Computed values

MnB2O4 (#15)
functional: r²SCAN+U
formation energy: -2.50 eV/atom

PtAu3 (I4/mmm)
functional: r²SCAN
plasma frequency: 6.90 eV
rms Fermi velocity: 10.6 ×10⁵ m/s
resistivity times mean free path: 11.2 ×10⁻¹⁶ Ω m²
lowest plasma frequency: 6.66 eV
highest plasma frequency: 7.34 eV
resistivity times mean free path along best axis: 9.64 ×10⁻¹⁶ Ω m²

Ca2Pd4AuSn3 (P-4m2)
functional: r²SCAN
states at Fermi level with spin-orbit coupling: 0.48 per eV per atom

BaAg2PuCl8 (#2)
functional: r²SCAN+rVV10
formation energy: -1.81 eV/atom

Y2AuZn16 (#160)
functional: r²SCAN
reflectance (450 nm): 63 %
reflectance (550 nm): 58 %
reflectance (633 nm): 55 %
reflectance (650 nm): 56 %

Na4CrTi3S8 (R3m)
functional: r²SCAN shifted to the HSE06 gap
calculated onset above band gap: 0.40 eV
onset of direct absorption at 10 per μm: 2.00 eV
direct absorption at 589 nm: 29 per μm
efficiency of an ideal solar cell 0.5 μm thick by direct absorption: 20.8 %

Ac2MgN2I2 (#139)
functional: r²SCAN+SOC
valence spin splitting: 0.00 meV
valence spin splitting coefficient α: 0.00 eV Å
conduction spin splitting: 0.00 meV
conduction spin splitting coefficient α: 0.00 eV Å

Ba2SnF8 (C2/m)
functional: r²SCAN
elastic constant (C44): 9.2 GPa
elastic constant (C55): 32.8 GPa
elastic constant (C66): 4.4 GPa
elastic constant (C15): -6.5 GPa
elastic constant (C25): 11.4 GPa
elastic constant (C35): 2.2 GPa

Ca6Ga2N (#225)
functional: r²SCAN
elastic constant (C11): 35.6 GPa
elastic constant (C12): 35.0 GPa
elastic constant (C44): 33.4 GPa

CuUSn2S5 (Cmc21)
functional: r²SCAN+rVV10
sizes of spin moments (with spin-orbit coupling, U): 1.12 μB

Na2CaCeSe4 (#10)
functional: r²SCAN+rVV10
energy above hull: 11 meV/atom
cohesive energy: 4.27 eV/atom
density: 4.34 g/cm³

Li2CuIBr2 (#36)
functional: HSE
calculated band gap: 4.10 eV

Sc3Mo (#62)
functional: r²SCAN
states at the Fermi level: 0.68 per eV per atom

MgGa4Al (#12)
functional: r²SCAN
plasma frequency: 9.29 eV
rms Fermi velocity: 13.2 ×10⁵ m/s
resistivity times mean free path: 7.81 ×10⁻¹⁶ Ω m²
lowest plasma frequency: 8.17 eV
highest plasma frequency: 10.59 eV
resistivity times mean free path along best axis: 6.22 ×10⁻¹⁶ Ω m²

KLaSe2 (#194)
functional: r²SCAN+rVV10
hole mass (in the ab plane): 2.1 m_e
hole mass (along c): 0.71 m_e

MnFeIr2 (P4/mmm)
functional: r²SCAN
states at the Fermi level per eV per atom of its element (Mn 3d): 0.25
states at the Fermi level per eV per atom of its element (Fe 3d): 0.42
states at the Fermi level per eV per atom of its element (Ir 5d): 0.44

MgNiGa (#74)
functional: r²SCAN
elastic constant (C11): 201 GPa
elastic constant (C12): 40.3 GPa
elastic constant (C13): 78.6 GPa
elastic constant (C22): 228 GPa
elastic constant (C23): 65.9 GPa
elastic constant (C33): 202 GPa

CsMnTe2 (#12)
functional: r²SCAN+rVV10
formation energy: -0.86 eV/atom

BaGa2UCl8 (#47)
functional: r²SCAN+rVV10
formation energy: -1.89 eV/atom

CsBeScSe3 (#63)
functional: r²SCAN+rVV10
field gradient Vzz (Cs): 8.08 ×10²¹ V/m²
field gradient's asymmetry (Cs): 0.83
quadrupole coupling size (Cs): 0.671 MHz
highest NQR line (Cs): 0.133 MHz
field gradient Vzz (Be): -0.27 ×10²¹ V/m²
field gradient's asymmetry (Be): 0.54

La2CoCuAu (#63)
functional: r²SCAN
nearest neighbours (Co–Co): 2.33 Å
nearest neighbours (Co–Cu): 2.41 Å
nearest neighbours (Cu–Au): 2.66 Å
nearest neighbours (La–Co): 2.83 Å

CaCuAl2 (#63)
functional: r²SCAN
interband ε2 (0.5 eV): 32
interband ε2 (0.75 eV): 35
interband ε2 (1 eV): 24
interband ε2 (1.25 eV): 25
interband ε2 (1.5 eV): 18
interband ε2 (2 eV): 19

Cu3POSe3 (#8)
functional: r²SCAN
bulk modulus: 52 GPa

ZrPdSi (#11)
functional: r²SCAN
nearest neighbours (Pd–Si): 2.48 Å
nearest neighbours (Zr–Si): 2.75 Å

CaCuSn4 (#63)
functional: r²SCAN
electrons per atom (filled shells, Cu 3d): 9.7
band centre from the Fermi level (filled shells, Cu 3d): -3.64 eV
electrons per atom (filled shells, Sn 5s): 1.6
band centre from the Fermi level (filled shells, Sn 5s): -7.02 eV
electrons per atom (filled shells, Sn 5p): 2.8
band centre from the Fermi level (filled shells, Sn 5p): -2.97 eV

Ta2NiGe (P21/m)
functional: r²SCAN
mean Bader basin volume (Ta): 15.0 Å³
mean Bader basin volume (Ni): 14.2 Å³
mean Bader basin volume (Ge): 17.0 Å³

1T-TiS2 (#164)
functional: r²SCAN+rVV10
mean Bader charge (Ti): 1.86 e
mean Bader charge (S): -0.93 e

KNaAl2Br8 (#148)
functional: r²SCAN+rVV10
mean Bader basin volume (K): 25.3 Å³
mean Bader basin volume (Na): 9.8 Å³
mean Bader basin volume (Al): 5.3 Å³
mean Bader basin volume (Br): 40.9 Å³

V5WCr6 (#65)
functional: r²SCAN
formation energy: 0.04 eV/atom

HfTaNi6 (#187)
functional: r²SCAN
reflectance (450 nm): 63 %
reflectance (550 nm): 58 %
reflectance (633 nm): 57 %
reflectance (650 nm): 58 %

Ba2AmS6 (#137)
functional: r²SCAN+rVV10 shifted to the HSE06 gap
calculated onset above band gap: 0.17 eV
onset of direct absorption at 10 per μm: 1.18 eV
direct absorption at 589 nm: 9.1 per μm
efficiency of an ideal solar cell 0.5 μm thick by direct absorption: 23.9 %

Rb2LiCaCl5 (#36)
functional: r²SCAN+rVV10
hole mass (along a): 2.2 m_e
hole mass (along c): 30 m_e